Calculated properties

| crystal | system | method | remark | +1/0 trap level above the valence band edge of amorphous InGaZn<sub>4</sub>O<sub>7</sub> [eV] |
|---|---|---|---|---|
| a-Al<sub>2</sub>O<sub>3</sub>/a-InGaZn<sub>4</sub>O<sub>7</sub> interface with a nearby oxygen vacancy | 1.0 Å into the a-InGaZn<sub>4</sub>O<sub>7</sub> from interface 1 | TASK | one site in one model; a metastable level in HSE06; the glass itself may hold the carrier; the same calculation in HSE06 missed its lab check | 1.42 |